F6Rb4Ru (#167) | r2SCAN, of the electrons alone, at long wavelengths | refractive index: 1.519 | birefringence: 0.019
BiF4K (#62) | DFT (r2SCAN) | magnetic moment: 0.00 μB per atom
AsC18CaLi3Na (#156) | DFT (r2SCAN) | bulk modulus: 124 GPa
Bi6LaSe2 (#164) | r2SCAN+rVV10 | volume: 33.8 Å³ per atom
WO3 (P2/c) | DFT (r2SCAN) | density: 7.14 g/cm³ | energy above competing phases: -47 meV/atom | cohesive energy: 6.43 eV/atom; vs measured: WO3 (P21/c): cohesive energy 2439.8 kJ/mol (enthalpy of atomisation at 298.15 K); WO3 (monoclinic, P21/c): density 7.2 g/cm³
AgAlBeMgTe4 (#82) | hybrid DFT (HSE06) | computed band gap: 2.86 eV
CuO6Ta2 (#14) | r2SCAN+U | density: 8.55 g/cm³
NaOs4Sb9Te3 (R3), temperature: 300 | Boltzmann equation in PET-MAD, on a structure that the potential relaxed and DFT didn't | mean lattice thermal conductivity at 300 K by the Boltzmann equation in a learned potential: 4.75 W/(m K) | lattice thermal conductivity in its best direction at 300 K by the Boltzmann equation in a learned potential: 5.08 W/(m K) | lattice thermal conductivity in its worst direction at 300 K by the Boltzmann equation in a learned potential: 4.58 W/(m K) | ratio of the best direction's lattice thermal conductivity to the worst's at 300 K by the Boltzmann equation in a learned potential: 1.11 | mean lattice thermal conductivity with one isotope of each element at 300 K by the Boltzmann equation in a learned potential: 4.77 W/(m K) | mean width of the phonons, as a share of their frequency, at 300 K by the Boltzmann equation in a learned potential: 0.72 %
chalcopyrite CuAlS2 (I-42d) | r2SCAN+rVV10 | formation energy: -0.98 eV per atom
La4Rh3 (#220) | DFT (r2SCAN) | density: 7.90 g/cm³ | cohesive energy: 5.31 eV/atom | states at Fermi level: 0.73 per eV per atom
B6HoO18ScSr6 (#148) | hybrid DFT (HSE06) (remark: without spin-orbit coupling) | assured density-of-states mass of the electrons in HSE06: 0.90 mₑ | least vertical distance from the electrons' band to the next, near its edge, in HSE06, up to 5 eV: 0.03 eV
BaGe2N5P (#19), wavelength: 205, thickness: 2000, diameter: 50, bias: 3, gap: HSE06, bands: semilocal | a photodiode's simulation (drift-diffusion, with HSE06's gap and AMSET on r2SCAN's bands) | photodiode bandwidth: 5.38 GHz | quantum efficiency at 205 nm: 100 % | bandwidth-efficiency product: 5.38 GHz | saturation current density: 350.9 A/cm²
Ba3InLu2O9Y (#146) | DFT (r2SCAN) | shear modulus: 55 GPa | Young's modulus: 142 GPa
B2BeC2 (#60) | DFT (r2SCAN) | volume: 8.4 Å³ per atom
As2Nb3Te2 (#160) | r2SCAN+rVV10 | magnetic moment: 0.00 μB per atom
O6Ta2Zn (#146) | HSEsol | magnetic moment: 0.00 μB per atom
As3Sc4Te (#65) | r2SCAN+rVV10 | shear modulus: 60 GPa | Young's modulus: 146 GPa
CuLiO2 (#227) | r2SCAN+U | bulk modulus: 139 GPa
CdCs2GeO4 (#29) | r2SCAN+rVV10 | density: 5.57 g/cm³ | energy above competing phases: 4 meV/atom | cohesive energy: 4.08 eV/atom
Al4La2O15Sr6 (#5), (310) surface | DFT (r2SCAN) | surface energy: 1.00 J/m²
AsBa2H2PSr2 (#4), (101) surface | r2SCAN+rVV10 | surface energy: 0.69 J/m²
Ba2CrKNbO9Re (#156) | DFT (r2SCAN) | shear modulus: 107 GPa | Young's modulus: 267 GPa
GeSc2Te (#166) | r2SCAN+rVV10 | density: 5.21 g/cm³ | energy above competing phases: 20 meV/atom | cohesive energy: 4.95 eV/atom | states at Fermi level: 0.14 per eV per atom
InO3Sb (#62) | r2SCANh | formation energy: -1.49 eV per atom
Na3Nb2O6Ta (#187), temperature: 300 | Boltzmann equation in the hybrid HSE06 | mean lattice thermal conductivity at 300 K by the Boltzmann equation in HSE06: 29.00 W/(m K) | lattice thermal conductivity in its worst direction at 300 K by the Boltzmann equation in HSE06: 3.86 W/(m K) | ratio of the best direction's lattice thermal conductivity to the worst's at 300 K by the Boltzmann equation in HSE06: 10.78 | mean width of the phonons, as a share of their frequency, at 300 K by the Boltzmann equation in HSE06: 0.94 % | share of the lattice thermal conductivity that is tunnelling between modes at 300 K by the Boltzmann equation in HSE06: 0.80 %
CuNi4O5 (#2) | r2SCAN+U | bulk modulus: 204 GPa
RbSbSiO5 (Pna21) | DFT (r2SCAN) | density: 4.52 g/cm³ | energy above competing phases: -59 meV/atom | cohesive energy: 5.06 eV/atom
IK (#194), temperature: 300 | Boltzmann equation in r2SCAN | mean width of the phonons, as a share of their frequency, in r2SCAN at 300 K: 6.1 %
stishovite (O2Si), (100) surface | DFT (r2SCAN) | ionization energy: 8.92 eV; vs measured: O2Si (amorphous): ionisation energy 9.4 eV
C3Nb2Ti (#71), spin-orbit: if heavy | isotropic Eliashberg theory in r2SCAN | superconducting temperature by isotropic Eliashberg theory: 7.4 K
AgBa4Ca2Hf8NdO24 (#1) | DFT (r2SCAN) | density: 8.11 g/cm³ | energy above competing phases: 40 meV/atom
AlFe2Ga2N5 (#119) | DFT (r2SCAN) | shear modulus: 90 GPa | Young's modulus: 234 GPa